Q: What does r²SCAN give for orthorhombic PuCuSn (#62)?
A: The compression modulus is 72 GPa.

Task: estimate the r²SCAN result for orthorhombic BeCO3 (#40).
Answer: net magnetic moment μ 0.00 μB/atom

Q: What does r²SCANh give for cubic ScWCl6 (#225)?
A: The V/N is 29.4 Å^3/atom.

Q: What does r²SCAN+U+rVV10 give for MnNbI6 (P312)?
A: The E_f is -0.65 eV atom⁻¹.